Ni2ZrTi (space group C2/m) by MACE-MPA-0 (machine-learned potential) -> volume 15 Å³/atom
Pt4Ag3Sn (space group I4/mmm), +2.4% (110) biaxial strain by r2SCAN+rVV10 -> volume 17 Å³/atom
EuNiGa6 (space group P4/mmm) by MACE-MPA-0 (machine-learned potential) -> volume 19 Å³/atom
B19 MoRh (space group Pmma) by DFT-r2SCAN -> volume 15 Å³/atom